Computed values

| Crystal | Space group | Method | Result |
|---|---|---|---|
| Sc3HfSn2C2 | P3m1 | HSE06 | calculated energy band gap 0.00 eV |
| nickel iron zinc nitride NiFe2ZnN | #123 | MACE-MPA-0 (machine-learned potential) | bulk elastic modulus 159 GPa |